formula & space group & case & method & remark & result \\
\hline
an O dangling bond (backed by one Si) near the interface of SiO2 on Si(001) under 1.5% biaxial compression & - & 5.4 Å into the amorphous SiO2 from interface 1 & HISS & one site in one model; shallow levels aren't counted; a nearby site is lower; a lower state of another sort isn't counted & stable charge state q for E_F = E_V (Si) 0.00 e; equilibrium charge state at E_F = E_C in Si -1 e \\
HfSiO4 & I41/amd & Ru on Hf's site & DD-RSH-CAM & - & minimum Ru–O interatomic distance in charge state -1 2.18 Å; Ru off-site displacement, q = -1 0.00 Å; minimum Ru–O interatomic distance in charge state -2 2.24 Å; Ru off-site displacement, q = -2 0.00 Å; minimum Ru–O interatomic distance in charge state -4 2.11 Å; Ru off-site displacement, q = -4 0.73 Å \\
splitting of surface-bound HCl into adsorbed chlorine and hydrogen atoms on Si-terminated NbSi₂(101̄2) & - & - & rev-vdW-DF2 & not checked against measurements & reaction energy at infinite separation of the adsorbed species -1.67 eV \\
gaseous Ba(acac)2 & - & acac: acetylacetonato & PBE0-D3(BJ) & - & magnitude of the dipole moment 0.02 D; energy of the highest occupied molecular orbital -6.23 eV; computed energy difference between the LUMO and the HOMO 5.19 eV; ZPE 584.9 kJ/mol; S°_298 600 J/(mol K); harmonic wavenumber of the most intense infrared absorption 1651 cm-1 \\
aqueous oxidation of the Si-Si bond of SiH2(SiH3)-SiH3 (a cluster model of silicon) by H2O2 with H3O⁺ & - & 3 additional explicit water molecules, 1 M preassociated etchant, single-step oxidation & r²SCAN-D4/SMD//B3LYP-D4 & this method missed its lab check & G(reactant complex) − G(separated reactants) at 25 °C 26.0 kJ/mol; Gibbs energy of the transition state relative to the separated reactants (2 Si-O bonds form, Si-Si breaks, O-O breaks and 2 H transfers, 25 °C) 80.7 kJ/mol; product-complex free energy at 25 °C, referenced to the free reactants -460.1 kJ/mol \\
rock-salt HgTe & Fm-3m & r2SCAN structure & r²SCAN with spin–orbit coupling + Boltzmann transport with a constant mean free path & not checked against measurements; without dispersion, so weakly bound layers or chains may lie too far apart; the lattice has imaginary phonons at 295 K in one or more functionals & relative resistivity change in a transverse magnetic field (orbital effect, averaged over three axes, B times mean free path of 100 T nm) 0.76 %; relative resistivity change in a transverse magnetic field (orbital effect, averaged over three axes, B times mean free path of 1000 T nm) 36 %; orbital LMR at B × MFP = 100 T nm (mean of three axes) 0.082 %; orbital LMR at B × MFP = 1000 T nm (mean of three axes) 2.9 % \\
initially unpassivated RuAl(110) with nitrogen adsorbed to an areal density of 16.0 atoms/nm² & - & lateral cell area of 1.00 nm² & r²SCAN+rVV10 & a rebuilt layer, which a real surface needn't reach; r2SCAN+rVV10's magnetism here may be an artefact & average Bader atomic charge before the modification, for lifted surface Al bonded to 3 of the added N 1.72 e; mean q_Bader(Al) after modification, lifted surface Al bonded to 3 added N atoms 2.43 e; mean intact Al–Ru back-bond length prior to modification for a raised surface Al atom that binds 3 added N 2.578 Å; d_avg of uncleaved aluminum–ruthenium back bonds once the surface is modified (lifted surface Al carrying 3 added N) 2.637 Å \\
amorphous Al₂O₃ with 7.2 OH per nm², carrying the product of O-H* + WF₆ → O-WF₅* + HF & - & reaction WF5* + H2 → WHF4* + HF, lateral cell area: 1.11 nm² & HSE06-D3(BJ)//r²SCAN+rVV10 & not checked against measurements; one patch of a glass that a learned potential made; the precursor's own reaction is doubtful; the slab has a lower form & surface reaction barrier starting from the adsorbed state 1.73 eV; transition-state energy relative to the separated reactants 1.58 eV; E(adsorbed products) − E(separated reactants) 0.51 eV; overall reaction energy, separated reactants to separated products 1.33 eV; product desorption energy 0.82 eV \\
clean molybdenum (110) surface & - & reaction MoO2Cl2 → MoO2Cl2* (between the inhibitors) at a full inhibitor layer of butanal (bound by butanal → C4H7O* + ½ H2; 5.9 per nm²), lateral cell area: 1.54 nm² & r²SCAN+rVV10 & not checked against measurements; other bonds change too & E(adsorbed products) − E(separated reactants) -2.12 eV \\
a-In-Ga-Zn-O (In:Ga:Zn = 1:3:2) containing an H_i defect & - & Δμ = 0 relative to ½H₂, E_F = CBM, sample 2 with 168 atoms & DD-PBE0 & a learned potential made the glass; not checked against measurements & minimum formation energy among the sites for charge +1 -0.21 eV; formation energy at the energetically preferred site for net charge -1, taking only the hydride form for the -1 state 0.12 eV \\
aqueous cleavage of the Si-Si bond of SiH(OSiH3)(SiH3)-SiH3 (a cluster model of silicon's native oxide) by HF & - & extra explicit waters: 3, etchant: 1 M, mechanism: associative & r²SCAN-D4/SMD//B3LYP-D4 & this method missed its lab check & activation free energy at 25 °C (largest rise from the reactants or any earlier minimum) 84.0 kJ/mol; lg(k/s⁻¹) per bond from Eyring theory at 25 °C and c(etchant) = 1 mol/L -1.9 \\
the gas-phase abstraction AlF3 + SiH3 → AlF2 + SiH3F & - & - & transition-state theory with Eckart tunneling on PBE0-D3(BJ)//ωB97X-D3(BJ) & - & log10 of the high-pressure-limit rate constant (cm³ molecule⁻¹ s⁻¹) at 100 °C -13.0; log10 of the high-pressure-limit rate constant (cm³ molecule⁻¹ s⁻¹) at 200 °C -13.0; log10 of the high-pressure-limit rate constant (cm³ molecule⁻¹ s⁻¹) at 300 °C -12.9; log10 of the high-pressure-limit rate constant (cm³ molecule⁻¹ s⁻¹) at 400 °C -12.8 \\
polar orthorhombic HfO₂ (space group Pca2_1) with 6.25% of the cations replaced by Sc and 3.12% of the anions replaced by F & - & zero stress, single Hf₃₀Sc₂O₆₂F₂ SQS, homogeneous polarization switching via Pbcm, O ions crossing the cation planes & DFT (LDA) & not checked against measurements & energy barrier to polarisation reversal, ΔE_b 157.3 meV per formula unit; energy offset of the reversed-polarization state from the starting state, without dopant migration 0.0 meV per formula unit; spontaneous polarisation along c, taken as half the switched charge 65.8 μC cm⁻² \\
dissociative electron capture by ZnCl(OH) in the gas phase giving ZnCl + OH⁻ & - & - & PBE0-D3(BJ)//ωB97X-D3(BJ) & not checked against measurements & E_th (thermochemical, 0 K) 2.39 eV \\
amorphous InGaZnO4 (cooled at 270 K/ps) & - & O atom (bonded to 3 In at 2.11 to 2.13 Å), defect-free, quenched sample 5 & r²SCAN with semicore states & such values missed their lab check; a learned potential made the glass & ¹⁷O QCC (C_Q) 5.69 MHz \\
SiH3(NEt2) adsorbed on amorphous HfO2 with 6.7 OH per nm² & - & adsorbed without dissociation, 0.84/nm² & r²SCAN+rVV10 & one small patch, and a learned potential made the glass & length of the shortest adsorbate-to-surface N-Hf bond 2.68 Å; largest-magnitude change in Si-N bond length on adsorption (signed) 0.061 Å; largest-magnitude change in C-N bond length on adsorption (signed) 0.036 Å; largest-magnitude change in Si-H bond length on adsorption (signed) -0.010 Å \\
the reaction Ta(CH3)(NH2)Cl2* + H* → Ta(NH2)Cl2* + CH4* on N-terminated ε-TaN(10-11) & - & - & harmonic transition-state theory on optB88-vdW//rev-vdW-DF2 & the same calculation in rev-vdW-DF2 missed its lab check on barriers; a lower path, on which other bonds change too, may exist; a much lower path may exist & log10 of the forward rate constant in site⁻¹ s⁻¹ at 200 °C and unit coverages -5.2; log10 of the forward rate constant in site⁻¹ s⁻¹ at 300 °C and unit coverages -1.9; log10 of the forward rate constant in site⁻¹ s⁻¹ at 400 °C and unit coverages 0.5; lg(k_rev/s⁻¹) at 300 °C, site-normalised, unit coverages 1.0 \\
W & Im-3m & Te on W's site at the top of the slip by 1/2[11-1] on (112) & DFT-r2SCAN & - & Q_Bader(Te), site nearest the fault plane -0.57 e; nearest-neighbour distance of Te at the site closest to the fault plane 2.761 Å; QTAIM charge of Te at a site remote from the fault -0.56 e; d_NN(Te) far from the fault 2.796 Å; defect relaxation volume away from the fault, in the bulk-like region 3.4 Å^3 \\
bare TiN(100) & - & reaction [C4H9S]* + Ru(dmbd)(CO)3 → [C4H9S]Ru(dmbd)(CO)2* + CO (Ru(dmbd)(CO)3 = tricarbonyl(2,3-dimethylbutadiene)ruthenium) at a full inhibitor layer of butanethiol (bound by BuSH → C4H9S* + ½ H2; 5.6 per nm²), less one molecule per cell,, 1.78 nm² cell & r²SCAN+rVV10 & not checked against measurements; from a constrained structure, not a true saddle; the reference layer relaxed to a lower form & transition-state energy relative to the separated reactants 2.23 eV \\
hydroxylated monoclinic ZrO2(-111), with 4.5 bridging OH per nm² & - & surface Zr atom (bonded to 6 O, and to N of the adsorbate; 1.8 Å below the adsorbate-free surface's top heavy atom) beside intact adsorbed aniline, coverage 0.75 per nm² & HSE06 ΔSCF on r²SCAN+rVV10 geometries & its lab check passed, but had no case like this; a bond of the surface opens; less sure for a transition metal in a compound & Zr 3d5/2 CLS relative to the substrate component -0.03 eV \\
Te_ad on free-standing ML 2H-MoTe₂ & - & - & DFT-HSE06 & the defect holds the carrier little better than the perfect sheet does; a charge is only barely stable; such values missed their lab check & (0/-) acceptor level above the valence band 1.52 eV; (0/-) acceptor level below the conduction band 0.05 eV; CTL (0/-1) w.r.t. vacuum -3.70 eV \\
HfZrO₄ (hafnium zirconium oxide) & Pc & Al_Hf, polar orthorhombic phase, Hf and Zr in alternate (001) planes, charge 0, spin 1/2, about C1 symmetry, nucleus: O with 2 Hf at 2.01 to 2.23 Å and 1 Zr at 2.17 Å, 2.67 Å from the atom with the most spin & DFT-HSE06 & a lower, rearranged state exists & oxygen-17 hyperfine interaction tensor eigenvalue closest to zero -1.40 MHz; ¹⁷O principal hyperfine coupling constant (middle by magnitude) -1.61 MHz; largest-magnitude principal value of the ¹⁷O hyperfine tensor -30.6 MHz; core-polarization contribution to the ¹⁷O isotropic hyperfine coupling constant 8.09 MHz \\
gas-phase ion-pair formation e⁻ + MgH(NEtMe) → Mg(NEtMe)⁺ (rearranged) + H⁻ + e⁻ & - & - & ωB97M-V//ωB97X-D3(BJ) & not checked against measurements & E_th (thermochemical, 0 K) 8.87 eV \\
LuB4 & P4/mbm & r2SCAN structure & DFT-r2SCAN & - & resistivity–mean free path product for transport along a, constant-λ approximation 40.6 ×10⁻¹⁶ Ω m²; resistivity–mean free path product for transport along c, constant-λ approximation 18.1 ×10⁻¹⁶ Ω m²; resistivity times electron mean free path (same λ for all states, from the directional mean of the conductivity) 28.7 ×10⁻¹⁶ Ω m² \\